| Compound | Space group | System | Method | Remark | E_vac − E_CBM [eV] |
|---|---|---|---|---|---|
| ScOI | - | ultrathin sheet | TASK | - | 3.3 |
| thallium indium bromide Tl₄InBr₅ | I4/m | (100)-oriented surface, 15.5 Å film | HSE12s+SOC | - | 3.1 |
| GaAl₂B₂As₅ (11-20) | R3m | 3.8 Å film | r2SCAN+D4 | - | 4.2 |
| potassium tin hydride KSnH | Ama2 | (100)-oriented surface, 11.7 Å film | DFT (LDA) | - | 2.8 |
| titanium gallium fluoride TiGa₂F₈ | C2/m | (010)-oriented surface, 10.3 Å film | DFT-PBEsol | - | 5.6 |
| GaAsO₄ (110) | C222₁ | 10.0 Å film | HSE12s | - | 4.3 |
| InBiS | - | sheet | DFT-PBEsol | - | 3.6 |
| InSbSnS (11-20) | R3m | 9.5 Å film | r2SCAN+rVV10 | - | 3.9 |
| rubidium potassium cadmium phosphide Rb₂K₂CdP₂ | R-3m | (11-20)-oriented surface, 5.8 Å film | r2SCAN+D3(BJ) | - | 1.2 |
| Cd₆S₅Te (100) | C2 | 12.6 Å film | DFT-PBEsol | - | 4.4 |
| KBrF₆ (11-20) | R-3m | 7.7 Å film | DFT-r2SCAN | - | 4.5 |
| Rb₂MgCl₂I₂ (100) | I4/mmm | 12.7 Å film | HISS+SOC | - | 1.7 |
| silver indium sulfide AgInS₂ | Pmn2₁ | (100)-oriented surface, 10.3 Å film | DFT-r2SCAN | - | 4.6 |
| lead tin sulfide Pb₄SnS₅ | I4/m | (110)-oriented surface, 19.7 Å film | DFT-HSE06 | - | 3.4 |
| potassium chloride KCl₂ | C2/m | (010)-oriented surface, 4.3 Å film | TPSS | - | 3.2 |
| Ag₂InBS₄ (100) | I-4 | 8.3 Å film | r2SCAN+D4 | - | 4.4 |
| NaMg2AlSe4 | I-42m | (100) surface, 15.7 Å film | DFT-PBEsol | - | 4.2 |
| sodium lithium zinc selenide NaLiZnSe₂ | C2/m | (110)-oriented surface, 3.8 Å film | DFT-r2SCAN | - | 2.3 |
| rubidium lutetium fluoride Rb₃LuF₆ | C2/m | (010)-oriented surface, 13.1 Å film | DFT-r2SCAN | - | 1.2 |
| Sr-Mg-Sn compound SrMgSn | Pnma | (001)-oriented surface, 13.1 Å film | TM | - | 2.3 |
| MgZn₂S₂Se (100) | Imm2 | 11.7 Å film | r2SCAN+D3(BJ)-ATM | - | 3.3 |
| strontium indium tin oxide SrIn₂SnO₆ | - | slab cut parallel to the (11-20) plane, about 11 Å thick (on the ordered crystal's own axes) | DFT-r2SCAN | - | 4.4 |
| AgIBr₂ (100) | C2/m | 11.0 Å film | PBEsol+D3(BJ) | - | 5.3 |
| FrNa2AsS4 | I-42m | (100) surface, 10.8 Å film | DFT-HSE06 | - | 2.9 |
| ordered SnSe₁.₅Te₀.₅ | Pmn2₁ | ultrathin sheet, 2 layers | r2SCAN+D3(BJ) | doubtful | 5.2 |
| black orthorhombic CsPbI₃ (001) | - | 8.8 Å film | DFT (LDA) | - | 3.4 |
| potassium strontium zinc sulfide K₂SrZn₂S₄ | C2/m | (010)-oriented surface, 6.0 Å film | r2SCAN+D3(BJ)-ATM | - | 0.7 |
| MgCu₂SiSe₄ (100) | I-42m | 8.5 Å film | DFT-PBEsol | doubtful: the cells may differ in a second way, such as a distortion that only some of them made, so their differences needn't come from the stated change | 4.5 |
| NaPdO6I | P312 | (11-20) surface, 5.1 Å film | WC | - | 6.7 |
| Cs₂TeCl₄Br₂ (100) | I4/mmm | 7.5 Å film | v2-sregTM | - | 3.6 |
| Ge₂O₃ | - | neutral germanium vacancy (V_Ge) (3-fold site) in a sheet, 30-atom cell | optB88-vdW | doubtful | 3.3 |
| Sr2GeN2 | Cmce | (110) surface, 4.8 Å film | DFT-r2SCAN | - | 1.7 |